We ran HSE06 ΔSCF on r2SCAN+rVV10 geometries on a Cl atom (bonded to Si; one of 4 alike) of intact adsorbed SiCl4 on β-Si<sub>3</sub>N<sub>4</sub>(10-10) surface with 4.5 NH<sub>2</sub> and 4.5 NH groups per nm² (surface coverage 0.76 nm⁻²) (remark: not checked against measurements) and found that its Cl 2p3/2 XPS chemical shift referenced to the Cl atom bonded to Si in the free SiCl<sub>4</sub> molecule is -4.30 eV.